Calculated properties

Mn2Sr2OSe2F2 (I4/mmm) by r²SCAN -> bulk modulus B0 69 GPa
CaNbRh (P4/nmm) by r²SCAN+rVV10 -> real relative permittivity (n² − k²) at 633 nm 1.3, ε2 at 633 nm 29